Computed values

[HSE06 on r²SCAN+rVV10 geometries] Pca2_1 Hf0.5Zr0.5O2 (101) slab in vacuum (8 cation layers), polar axis c, Hf and Zr in alternate planes, with 1 × (O replaced by N on the positive face and H⁺ added on the negative face) per 37 Å² cell (remark: not checked against measurements; the bare film is only metastable): energy change ΔE on adding charges to the faces of the bare film by uptake of NH3 and loss of H2O (per pair, negative when favoured) = 0.203 eV
[LDA on r²SCAN+rVV10 geometries] Pca2_1 ZrO2 (001) slab in vacuum (2 cation layers), polar axis along c, 2 H2O adsorbed on each surface per 27 Å² cell (remark: the same calculation in r2SCAN+rVV10 missed its lab check; includes the effect of the field from its faces' net charge; it may have no barrier to the lower form; rough, as the bare film leaves this phase; only metastable): mean H2O uptake energy per molecule, relative to the adsorbate-free film (negative if downhill) = -1.688 eV
[HSE06 on r²SCAN+rVV10 geometries] Pca2_1 HfO2 (100) slab in vacuum (6 cation layers), polar along c, each face carrying 2 NH in place of 2 O per 25 Å² (remark: not checked against measurements; the bare film is only metastable): total-energy change per substitution of NH for O on the bare film, with uptake of NH3 and release of H2O (negative when energetically favoured) = 1.005 eV